Calculated properties

At the LAK on r2SCAN geometries level, an O atom (neighbours Ga at 1.83 Å (which has 4 O), In at 2.03 Å (6 O), In at 2.13 Å (5 O); 3.92 Å from the defect) at interstitial H (charge -1; as H on metal; nearest metals Ga at 1.5 Å, Ga at 2.5 Å, Ga at 2.6 Å, Zn at 3.2 Å and Ga at 3.4 Å) in amorphous InGaZnO4 of low density (5.53 g/cm³) (remark: such values missed their lab check; a learned potential made the glass; usually not the lowest form at this charge; includes a lasting rearrangement of the glass) shows a quadrupole coupling C_Q of ¹⁷O of 4.01 MHz and a field-gradient asymmetry η of 0.47.